Calculated properties

According to WC, monoclinic Au2Ge2BiSb in #6 (+1% uniaxial strain along [001]) has a N(E) within ~0.2 eV of EF of 0.460 states/eV per atom.

At the SCAN level, Y4ZnAl in P4/mmm shows a N(E) within ~0.2 eV of EF of 1.055 states/eV per atom.

At the HSE06 hybrid DFT level, cubic Pt3Al in #225 shows a N(E) within ~0.2 eV of EF of 0.395 states/eV per atom and an average Fermi velocity of 6.303 10⁵ m/s.

According to OFR2, trigonal AlWCN in #156 has a N(E) within ~0.2 eV of EF of 0.250 states/eV per atom and an average Fermi velocity of 3.920 10⁵ m/s.